Calculated properties

At the HSE06-D3(BJ)//r2SCAN+rVV10 level, (cyclopentadienyl)trimethoxohafnium adsorbed on a full inhibitor layer of (dimethylamino)trimethylsilane (bound by SiMe3(NMe2) + H* → SiC3H9* + C2H7N; 2.5 per nm²) on amorphous HfO2 with 6.7 OH/nm² (1.19 nm² supercell) (remark: not checked against measurements; one patch of a glass that a learned potential made) shows a molecular E_ads, negative for exothermic adsorption of -0.99 eV.